Calculated properties

compound  space group  case  functional  result
MgZnAl4O8  Amm2  -  vdW-DF3-opt2  calculated E_g (direct) 4.337 eV
tetragonal Ba₂CuSi₂O₇  #113  -  PBEsol  max. atomic spin moment m_s 0.615 μB
orthorhombic MnFe₃Co₂Ni₂  #38  P = 20 GPa  optPBE-vdW  N(E) within ~0.2 eV of E_F 1.170 states/eV per atom; electron spin polarization in an energy window around E_F 25.19 %; max. atomic spin moment m_s 2.031 μB
monoclinic Zr₂CoNiSi₂  #12  uniaxial strain ∥ [100]: +1.5%, transverse dimensions constant  r²SCAN  average nearest-neighbor distance ⟨d_NN⟩ 2.474 angstrom; shortest Co nearest-neighbour distance 2.325 angstrom; longest Co bond length in the first coordination shell 2.544 angstrom